DFT results

NaLi₂MoF₆ (space group R3̄, #148)
functional: r2SCAN
magnetic moment: 0.3 μB per atom

TiVO₄ (space group P4̄2₁m, #113)
functional: PBEsol
magnetic moment: 0.2 μB per atom

UPtGa (space group P6̄2m, #189)
functional: PBEsol
magnetic moment: 0.7 μB per atom
measured: saturation moment per atom 0.4 μB (Fe2P type, polycrystal, 4.2 K, spontaneous moment)

C₁₂H₂₀CoN₂O₁₂ (space group C2/m, #12), at 2 GPa
functional: r²SCAN+SOC
magnetic moment: 0.1 μB per atom

Fe2Co4AlGe (space group P4/nmm)
functional: r2SCAN
magnetic moment: 1.4 μB per atom

HfFe3PtNi (space group Pmm2), at 2.5 GPa
functional: HSE06
magnetic moment: 1.6 μB per atom

Sc₄CoCu₃ (space group P4/mmm, #123)
functional: HSE06
remark: doubtful
magnetic moment: 0.1 μB per atom

MnRuRhGa (space group R3m, #160), at 12 GPa
functional: PBEsol
magnetic moment: 0.0 μB per atom

Fe₅Al₃ (space group Im3̄m, #229), +1% biaxial strain in the (001) plane
functional: HSEsol
magnetic moment: 1.6 μB per atom

manganese mononitride (MnN) (space group I4/mmm, #139), -1% biaxial strain in the (100) plane
functional: PBEsol
magnetic moment: 0.0 μB per atom

Co₂CuIn₄ (space group C2/m, #12), on the lattice of Co2CuAl4
functional: HSE12s
magnetic moment: 0.4 μB per atom

FeCoIn (space group P6₃/mmc, #194)
functional: EV93
magnetic moment: 1.2 μB per atom

CsRbCdNiF₆ (space group F4̄3m, #216), spins ferromagnetic
functional: PBEsol
magnetic moment: 0.2 μB per atom

Co3Ni3GeSi5 (space group Pmm2), -1% biaxial strain in the (001) plane
functional: r2SCAN
magnetic moment: 0.1 μB per atom

TiCo (space group Pm3̄m, #221), +2% biaxial strain in the (110) plane, other dimensions held
functional: PBEsol+SOC
magnetic moment: 0.4 μB per atom

NiPtAuZn (space group P4/mmm, #123), spins ferromagnetic
functional: PBEsol+SOC
magnetic moment: 0.0 μB per atom